Compound  Space group  experimental value  Method  Result
BaTaO3  Pm-3m  -  PBEsol  calculated density 9.02 g/cm^3; energy above the convex hull of competing phases 0 meV/atom; electronic DOS g(E_F) 0.23 per eV per atom
PaTe5  Cmcm  -  r2SCAN+rVV10  calculated density 6.51 g/cm^3; energy above the convex hull of competing phases 70 meV/atom; cohesive energy 3.70 eV/atom; electronic DOS g(E_F) 0.55 per eV per atom
Pd4ZnAl3  R3  -  r²SCAN  calculated density 8.25 g/cm^3; energy above the convex hull of competing phases 33 meV/atom; cohesive energy 4.39 eV/atom; electronic DOS g(E_F) 0.40 per eV per atom
Ge10Se3  Im-3  -  r2SCAN+rVV10  calculated density 5.38 g/cm^3; energy above the convex hull of competing phases 33 meV/atom; cohesive energy 3.82 eV/atom
CuAuSiTe3  P2_1  -  r²SCAN  calculated density 6.72 g/cm^3; energy above the convex hull of competing phases 67 meV/atom; cohesive energy 3.19 eV/atom
Cs4Te3SeS2  P1  -  r2SCAN+rVV10  calculated density 4.53 g/cm^3; energy above the convex hull of competing phases 14 meV/atom; cohesive energy 2.95 eV/atom
Ni5Si2B  I4/mcm  -  r²SCAN  calculated density 7.46 g/cm^3; energy above the convex hull of competing phases 24 meV/atom; cohesive energy 5.27 eV/atom; electronic DOS g(E_F) 0.30 per eV per atom
Ba2CaWO6  R-3  -  r2SCAN+U  calculated density 6.65 g/cm^3
Cu2Ta3NbO11  Cc  -  r2SCAN+U  calculated density 7.43 g/cm^3; energy above the convex hull of competing phases 24 meV/atom
NiHfO3  R-3  -  r2SCAN+U  calculated density 8.37 g/cm^3; energy above the convex hull of competing phases 112 meV/atom
rock-salt ScP  Fm-3m  density 3.28 g/cm³ (X-ray), cohesive energy 1062 kJ/mol, or 5.503 eV per atom (heats of formation)  r²SCAN  calculated density 3.35 g/cm^3; energy above the convex hull of competing phases -267 meV/atom; cohesive energy 5.40 eV/atom; electronic DOS g(E_F) 0.10 per eV per atom
K5Cu2Cd4W4Te8Cl15  R3  -  r2SCAN+rVV10  calculated density 5.18 g/cm^3; energy above the convex hull of competing phases 57 meV/atom; cohesive energy 3.52 eV/atom
ordered Ba0.5Ca0.5Tl3  P4/mmm  -  r²SCAN  calculated density 9.57 g/cm^3; energy above the convex hull of competing phases 47 meV/atom; cohesive energy 2.37 eV/atom; electronic DOS g(E_F) 0.61 per eV per atom
ReB2-type RuB2  P6_3/mmc  RuB2 (Pmmn): density 7.567 g/cm³ (X-ray)  optB86b-vdW  calculated density 7.62 g/cm^3; energy above the convex hull of competing phases 8 meV/atom; electronic DOS g(E_F) 0.37 per eV per atom
ordered W0.5Mo0.5S2  P-3m1  -  r2SCAN+rVV10  calculated density 6.24 g/cm^3; energy above the convex hull of competing phases 0 meV/atom; cohesive energy 5.40 eV/atom
Ca3InO4  Fm-3m  -  r²SCAN  calculated density 4.39 g/cm^3; cohesive energy 5.21 eV/atom
InPb2Bi  P4/mmm  -  r2SCAN+rVV10  calculated density 10.27 g/cm^3; energy above the convex hull of competing phases 48 meV/atom; cohesive energy 2.82 eV/atom; electronic DOS g(E_F) 0.39 per eV per atom
HgCd2ZnSb4  P2_1  -  r²SCAN  calculated density 7.20 g/cm^3; energy above the convex hull of competing phases 37 meV/atom; cohesive energy 1.84 eV/atom
Ba2Sn3O8  C2/m  -  r²SCAN  calculated density 5.98 g/cm^3; energy above the convex hull of competing phases 46 meV/atom; cohesive energy 5.09 eV/atom
TiWP2  P-6m2  -  r²SCAN  calculated density 8.24 g/cm^3; energy above the convex hull of competing phases 14 meV/atom; cohesive energy 5.72 eV/atom; electronic DOS g(E_F) 0.15 per eV per atom
NaPd3Hg5  P6/mmm  -  r²SCAN  calculated density 11.12 g/cm^3; energy above the convex hull of competing phases 31 meV/atom; cohesive energy 1.96 eV/atom; electronic DOS g(E_F) 0.35 per eV per atom
PbHfSe3  Pnma  -  r2SCAN+rVV10  calculated density 7.74 g/cm^3; energy above the convex hull of competing phases 12 meV/atom; cohesive energy 4.76 eV/atom
Fe3Cr3W8N16  P-3m1  -  r²SCAN  calculated density 11.14 g/cm^3; energy above the convex hull of competing phases 23 meV/atom; cohesive energy 6.03 eV/atom; electronic DOS g(E_F) 0.15 per eV per atom
TlBaYSi3O9  P-1  -  r²SCAN  calculated density 5.07 g/cm^3; energy above the convex hull of competing phases 2 meV/atom; cohesive energy 6.26 eV/atom
HgIn2Se2  P-3m1  -  r2SCAN+rVV10  calculated density 6.45 g/cm^3; cohesive energy 2.76 eV/atom
In2Si2O7  Fd-3m  In2Si2O7 (C2/m): density 5112 kg/m³  r²SCAN  calculated density 6.30 g/cm^3; energy above the convex hull of competing phases 113 meV/atom; cohesive energy 5.49 eV/atom
Pd2BeSi  P21  -  r²SCAN  calculated density 8.21 g/cm^3; energy above the convex hull of competing phases 13 meV/atom; cohesive energy 4.71 eV/atom; electronic DOS g(E_F) 0.21 per eV per atom
LiPtAl2  Fm-3m  -  PBEsol  calculated density 7.73 g/cm^3; electronic DOS g(E_F) 0.24 per eV per atom
NaSr6Mg23  Fm-3m  -  r²SCAN  calculated density 2.16 g/cm^3; energy above the convex hull of competing phases 27 meV/atom; cohesive energy 1.76 eV/atom; electronic DOS g(E_F) 0.53 per eV per atom
Ca3GeSe4  R-3m  -  r2SCAN+rVV10  calculated density 4.22 g/cm^3; energy above the convex hull of competing phases 57 meV/atom; cohesive energy 4.45 eV/atom
OF  C2/c  OF (solid): density 1.912 g/cm³ (108 K)  r2SCAN+rVV10  calculated density 2.23 g/cm^3; energy above the convex hull of competing phases -51 meV/atom; cohesive energy 1.96 eV/atom
ordered CuIn1.5Ga0.5  P-4m2  -  PBEsol  calculated density 7.74 g/cm^3; energy above the convex hull of competing phases 44 meV/atom; electronic DOS g(E_F) 0.33 per eV per atom